At the r²SCAN level, Mg diffusion in bulk Ir (remark: this method missed its lab check) shows a migration barrier of the pair of substitutional Mg and a vacancy on Ir sites of 2.66 eV.
At the r²SCAN level, the He interstitial in Al (Fm$\bar{3}$m) (competing low-energy geometry, He–Al coordination number 4, d(He–nearest ideal Al site) = 1.72 Å) (remark: rough, from a coarse k-mesh) shows a relaxation volume of 14.5 Å³.
According to RPBE, Mo diffusion along the Σ3(112)[1$\bar{1}$0] symmetric tilt GB in bcc W (remark: the same calculation in r2SCAN missed its lab check) has an energy of the substitutional Mo above the most stable state of Mo there of 0.00 eV and an energy of the pair of substitutional Mo and a vacancy on W sites above the most stable state of Mo there of 2.82 eV.
According to PBEsol on r2SCAN geometries, dissolved Os in MoSi$_2$ (I4/mmm) (chemical potentials bounded by the elemental phases or spontaneous vacancy formation, competing compounds not considered) (remark: not checked against measurements; may not be converged with the cell's size; this route is in doubt) has an equilibrium activation energy of diffusion as an interstitial, from its most stable site (Mo-rich) of 7.72 eV and an equilibrium activation energy of diffusion as an interstitial, from its most stable site (Si-rich) of 9.53 eV.
At the r2SCAN+rVV10 level, the Mo/o-Hf$_{0.5}$Zr$_{0.5}$O$_2$/Mo stack in short circuit ((001)-oriented Pca2_1 film, (110)-oriented metal) (8 cation planes thick, ordered alloy, bcc Mo strained to fit the film, abrupt single-domain model, polarization counted from cubic fluorite, with Al in place of the metal of the electrode's first plane at its top interface, polarized away from the top interface, at the interface that the polarization points away from) (remark: not checked against measurements; an electrode reconstructed) shows a distance from the film's outermost cations to the electrode's first plane of 2.76 Å, a buckling of the electrode's first plane of 0.37 Å, a Bader charge of the nearer half of the electrode of 5.81 e/nm², a mean Bader charge of the film's outermost O of -1.56 e and a greatest height of the film's O beyond its outermost cations of 2.03 Å.
According to HSE06 on r2SCAN geometries, an In atom (bonded to 5 O; 3.73 Å from the defect) at an O vacancy holding one H (charge +1; as H on metal; the missing O was bonded to 2 In and 2 Zn; nearest metals Zn at 1.7 Å, In at 2.0 Å, In at 2.6 Å, Zn at 2.8 Å and Zn at 3.0 Å) in amorphous mixed oxide of indium, gallium and zinc in the atomic proportions 5:1:6 (remark: such values missed their lab check, which had only other elements; a learned potential made the glass) has a quadrupole coupling C_Q of ¹¹⁵In of 88 MHz.
According to rev-vdW-DF2, SiCl$_4$* → SiCl$_3$* + Cl* on Ru/Si-terminated CsCl-type RuSi(110) with 12.3 O/nm² preadsorbed (slab cell with a surface area of 0.97 nm²) (remark: this method missed its lab check on clean surfaces' barriers; the surface itself rearranges; the layer rearranges into a lower form than its reference; an adsorbed state may be short-lived; the layer has a lower arrangement that the search missed; counts from the reactant's rearranged layer; the search may have missed a lower arrangement of the layer; may include a further rebuilding of the surface; only an estimate, as no saddle converged; DFT didn't follow the whole path) has an activation barrier from the adsorbed reactant of 2.14 eV.
At the r2SCAN+rVV10 level, the band of the rock of CH3 bonded to N (mixed with the antisymmetric N-C stretch of CH3 bonded to N; the 3rd highest in wavenumber of 3 such; 6 modes per cell) at the reacting site after the step Ge-H* + Hf(NMe2)4 → Ge-Hf(NMe2)3* + HNMe2 on H/Ge(111) at 1 ML coverage (one H atop each surface Ge) (1.2 nm² per periodic cell) (remark: the product may have lower forms) shows a harmonic wavenumber of the band's lowest mode of 1077 cm-1 and a harmonic wavenumber of the band's highest mode of 1095 cm-1.
At the r²SCAN level, an O atom (bonded to 3 Ga; 2.43 Å from the defect) at interstitial H (charge -1; as H on metal; nearest metals Ga at 1.7 Å, Ga at 1.8 Å, Ga at 2.7 Å, Ga at 2.9 Å and Zn at 3.2 Å) in amorphous mixed oxide of indium, gallium and zinc in the atomic proportions 1:4:1 (remark: not checked against measurements; a learned potential made the glass; usually not the lowest form at this charge; without the cell's charged background, about 0.2 eV higher per unit of positive charge; with the core hole its sign may differ) shows an initial-state O 1s binding-energy shift (relative to its element's mean in the defect-free film) of -0.20 eV and an initial-state O 1s binding-energy shift (relative to the same atom without the defect) of -0.49 eV.
According to DD-PBE0 on HSE06 geometries, a defect pair of a Sc substitutional on Hf and a Nb substitutional on Hf in monoclinic HfO$_2$ (P2$_1$/c) (charge +1, spin 1/2, about C1 symmetry, nucleus: O with 2 Hf at 2.15 to 2.23 Å and 1 Sc at 2.19 Å, with the most spin) has an isotropic ¹⁷O hyperfine coupling a of -41.9 MHz, an axial ¹⁷O hyperfine coupling b (A∥ = a + 2b) of -119 MHz, a quadrupole coupling eQVzz/h of ¹⁷O of -14.0 MHz and a net spin on the atom (in its Voronoi cell) of 0.798 electrons.
At the r2SCAN+rVV10//rev-vdW-DF2 level, *CH$_3$CH(CH$_3$)OH → *CH$_3$CH(CH$_3$)O + *H on CH$_2$CHCH$_2$*-precovered Ru(0001), 2.9 CH$_2$CHCH$_2$* nm⁻² (slab cell with a surface area of 1.02 nm²) (remark: the same calculation in rev-vdW-DF2 missed its lab check on clean surfaces' barriers) shows an activation barrier from the adsorbed reactant of 0.48 eV.
According to r2SCAN+rVV10, an N atom (in C4H12N2Si; bonded to 2 C and Si) of reacted SiH(NMe2)3 (split into C4H12N2Si (on Ga and O), H (on Ga) and C2H6N (on Ga)) on clean β-Ga$_2$O$_3$(010) slab (θ = 0.73 nm⁻²) (remark: the surface is metastable, as it has a lower form; other products may be lower) has a bond length N-C of 1.46 Å, a bond length N-Si of 1.69 Å and a height above the adsorbate-free surface's top heavy atom of 2.7 Å.
According to r2SCAN+rVV10, the band of the antisymmetric Si-C stretch of CH3 bonded to Si (mixed with the rock of CH3 bonded to Si; 3 modes per cell) on (101)-oriented α-cristobalite SiO$_2$ with 2.4 O–TMS and 2.4 OH surface groups per 100 Å² (1.6 nm² per periodic cell) (remark: such values missed their lab check in r2SCAN+rVV10; one of several forms of this termination; less sure, as it couples to atoms that were held) has a harmonic wavenumber of the band's lowest mode of 681 cm-1 and a harmonic wavenumber of the band's highest mode of 714 cm-1.
According to RPBE-D3//r2SCAN+rVV10, CF$_2$/GaAs(100)-(2×2), As dimers with one H apiece (coverage 0.78 per nm², reacted: its C on 2 As, inserted into a surface bond, and in the surface 1 As-As bond opened) (remark: not checked against measurements; other products may be lower) has a reactive adsorption energy from the gas (negative if exothermic) of -1.62 eV.
According to r2SCAN+rVV10, polar orthorhombic (Pca21) HfO2 with Gd on 6.25% of the cation sites and compensating vacancies on 1.56% of the O sites ((111) film at -1% biaxial strain, one quasi-random Hf30Gd2O63 cell, uniform polarization reversal with oxygen crossing the cation planes, through Pbcm) (remark: not checked against measurements) has a switching barrier of 154.1 meV per formula unit, an energy of the reversed state relative to the start, with the dopants left in place of 6.5 meV per formula unit, a spontaneous polarization (half the charge switched along c) of 66.1 μC/cm² and a spontaneous polarization (normal to the film) of 38.9 μC/cm².
According to PBEsol, carbon at the coincidence-lattice interface of iridium (111) with the nitrogen-terminated (111) face of TiN (A = 1.02 nm² per solute, coincidence lattice of 16:13 surface meshes, azimuthal rotation 13.9°, TiN strained by 0.8% and 0.8%) (remark: the same calculation in r2SCAN missed its lab check; an idealized interface, with no sites tried inside the TiN) has a Rice-Wang change in the work of separation per solute atom (negative if embrittling) (solute on the TiN fracture surface) of -0.66 eV.
At the r²SCAN level, interstitial Cl in Ni2Al3 (P-3m1) (most stable site, Cl next to 4 Al, host Ni displaced off the lattice sites) shows a vibrational energy ħω of Cl in the fixed host (lowest of three modes) of 15 meV, a vibrational energy ħω of Cl in the fixed host (middle of three modes) of 30 meV and a vibrational energy ħω of Cl in the fixed host (highest of three modes) of 39 meV.
According to HSE06, vanadium (V, which isn't a vacancy) on Si's site next to interstitial F in 4H-SiC (P63mc) (4H polytype, charge +1, spin 1/2, on the quasi-cubic site of Si, about C1 symmetry, nucleus: F with 1 C at 1.44 Å and 1 V at 1.85 Å, part of the defect, 1.85 Å from the atom with the most spin) (remark: in a test radical the isotropic part was over 25% off the all-electron value) has an isotropic ¹⁹F hyperfine coupling a of 3.03 MHz and an axial ¹⁹F hyperfine coupling b (A∥ = a + 2b) of 12.9 MHz.
At the HSE06 level, wurtzite-type GaN with beryllium substituted on 12.5% and germanium on 12.5% of the cation sites (zero pressure, one Ga$_{36}$Be$_6$Ge$_6$N$_{48}$ SQS) (remark: not checked against measurements) shows a longitudinal sound speed along c at open circuit of 8.21 km/s.
At the BEEF-vdW on rescaled rev-vdW-DF2 geometries level, atomic C on the ferromagnetic Co(0001) surface (2.1 C atoms per nm², energetically preferred site) (remark: the same calculation in rev-vdW-DF2 missed its lab check on pure metals) shows an adsorption energy (C taken from gaseous CH4 minus 2 H2, negative if exothermic) of 2.14 eV.
At the r2SCAN+rVV10 level, the band of the symmetric Mo-F stretch of F bonded to three Mo (2 modes per cell) at the reacting site before the step WF4* → WF3* + F* (earlier: WF6 dissociates at its bond to F, then the fragment gives F to the face) on bare Mo(110) (1.1 nm² cell) (remark: such values missed their lab check in r2SCAN+rVV10) shows a harmonic wavenumber of the band's lowest mode of 409 cm-1 and a harmonic wavenumber of the band's highest mode of 419 cm-1.
According to r2SCAN+rVV10, the Cr interstitial in ordered Mg$_{0.5}$Zn$_{0.5}$Se (P$\bar{4}$m2) (ordered alloy) (remark: a lower state may be missing) has a local moment on the Cr atom (charge +1, in its PAW sphere) of 3.69 μB and a local moment on the Cr atom (charge 0, in its PAW sphere) of 3.45 μB.
At the r²SCAN level, an O atom (bonded to 1 In and 2 Ga; to 3 Ga without the defect; 1.50 Å from the defect) at an O vacancy (charge +2; the missing O was bonded to 1 In and 2 Ga; nearest metals Ga at 1.7 Å, Ga at 1.8 Å, In at 2.1 Å, Ga at 2.9 Å and Ga at 3.2 Å) in amorphous In-Ga mixed oxide with a molar In-to-Ga ratio of 1:1 (remark: such values missed their lab check; a learned potential made the glass; includes a lasting rearrangement of the glass) shows a quadrupole coupling C_Q of ¹⁷O of 3.93 MHz and a field-gradient asymmetry η of 0.54.
At the r2SCAN+rVV10 level, the reaction Si-O + H2 → Si-H + H-O of one molecule with one Si-O bond in a-SiOₓ (x = 1.5, Si$_{44}$O$_{66}$ model) (at one Si–O bond taken as typical, 1.62 Å long and at 148° to the leaving atom's other bond, attacked Si coordinated to 3 O and 1 Si, leaving O to 2 Si) (remark: this method missed its lab check on reaction energies; the glass is a bond-switching model) shows a reaction energy (from the free gas and the empty glass, negative if favourable) of 1.78 eV.
According to PBEsol, wurtzite AlN with B on 12.5% of the cation sites and Gd on 12.5% of the cation sites (stress-free, one quasi-random Al36B6Gd6N48 cell, lowest unconstrained path found for polarization reversal in 48 formula units) (remark: not checked against measurements) has a switching barrier of 39.8 meV per formula unit.
According to rev-vdW-DF2//r2SCAN+rVV10, the removal of one surface atom as ZrO2(g) on initially bare ZrN(100) after substitution of 9.5 N per nm², each by 2 O (0.84 nm² slab cell) (remark: not checked against measurements; a rebuilt layer, which a real surface needn't reach; an upper bound; the slab may be too thin) has a removal energy (at the easiest site found, with any ligands taken from the surface) of 8.47 eV.
At the rev-vdW-DF2 level, an ordered monolayer of the amine C12H27N (R-NH2 → RNH2*, R = dodecyl) on unpassivated (10$\bar{1}$0) face of wurtzite ZnO (areal density 2.98 nm⁻², 1-molecule supercell) (remark: this kind of calculation missed its lab check) shows a monolayer thickness (from the uncoated surface's top atom to the molecules', not counting H) of 9.4 Å.
At the PBE0-D3(BJ)//ωB97X-D3(BJ) level, the entrance-channel complex of the gas-phase MoBr$_4$ + H$_2$O$_2$ → Mo(OOH)Br$_3$ + HBr protolysis (triplet state) (remark: not checked against measurements) shows an enthalpy at 298 K relative to the separated reactants of -51.3 kJ/mol.
At the detailed balance with unit sticking on r2SCAN+rVV10//rev-vdW-DF2 level, Al(C$_2$H$_5$)Br$_2$ at Al-terminated ZrAl$_3$(110) (D0₂₃ phase) (remark: the same calculation in rev-vdW-DF2 missed its lab check on binding energies) shows a log10 of the desorption rate constant in s⁻¹ (200 °C) of -5.0, a log10 of the desorption rate constant in s⁻¹ (300 °C) of -1.1 and a log10 of the desorption rate constant in s⁻¹ (400 °C) of 1.6.
According to r²SCAN, a Ca substitutional on Si in IrSi (Pnma) has a Bader charge of Ca of 1.26 e, a magnetic moment of Ca of 0 μB, a relaxation volume of 11.8 Å³, a shortest Ca-Ir distance of 2.67 Å and a shortest Ca-Si distance of 2.88 Å.
At the HSE06 on r2SCAN geometries level, an O atom (bonded to 2 Ga and 1 Zn; 2.45 Å from the defect) at an O vacancy holding one H (charge +1; as H on metal; the missing O was bonded to 2 Ga and 1 Zn; nearest metals Ga at 1.7 Å, Zn at 2.0 Å, Ga at 2.5 Å, Ga at 2.8 Å and Ga at 3.2 Å) in amorphous Ga-Zn mixed oxide with a molar Ga-to-Zn ratio of 5:1 (remark: such values missed their lab check; a learned potential made the glass) shows a quadrupole coupling C_Q of ¹⁷O of 6.65 MHz.
At the r2SCAN on HSE06 geometries level, a defect pair of the H interstitial and a Ta substitutional on Zr in monoclinic ZrO$_2$ (P2$_1$/c) (spin-1/2 center with charge -1 and roughly C1 symmetry) shows a net spin on all the H atoms of 0.00 electrons, a net spin on all the O atoms of 0.23 electrons, a net spin on all the Ta atoms of 0.62 electrons and a net spin on all the Zr atoms of 0.15 electrons.